Simulation summary

At the rev-vdW-DF2 level, the band of the bend of OH bonded to Si (mixed with the Si-O stretch of OH bonded to Si; motion of the slab's own bonds; the lower in wavenumber of 2 such; 2 modes per cell) at the reacting site after the step O-SiMe3* + MoO2Cl2 → O-MoO2Cl* + SiMe3Cl (earlier: SiMe3(NMe2) binds at O-H and loses NMe2 as HNMe2) on α-cristobalite SiO<sub>2</sub>(101) with a single-silanol density of 4.9 nm⁻² (1.6 nm² surface cell) (remark: such values missed their lab check in r2SCAN+rVV10; the product may have lower forms; less sure, as it couples to atoms that were held) shows a harmonic wavenumber (intensity-weighted mean) of 845 cm-1.
According to r2SCAN, a pair made of lithium at an interstitial site and substitutional platinum in Si (charge 0, Cs but nearly C3v symmetry, local vibrational mode: the only one) (remark: the ground state's spin is unsure; may depend on the cell's size and k-points) has a harmonic wavenumber of 526 cm-1.
According to r2SCAN+rVV10, a gain peak (mostly the O-H stretch of hydrogen-bonded OH bonded to two Hf; the lower in wavenumber of 2 such) in the infrared difference spectrum (after less before, reacting groups only, field normal to the surface, 20 cm-1 line width) of the step O-H* + Si2Cl6 → O-Si(SiCl3)Cl2* + HCl (SiCl3 = trichlorosilyl) on hydroxylated m-HfO<sub>2</sub>(-111) with 2.3 terminal and 2.3 bridging OH groups per nm² (1.3 nm² surface cell) (remark: such values missed their lab check in r2SCAN+rVV10; the product may have lower forms) has a harmonic wavenumber of 3249 cm-1.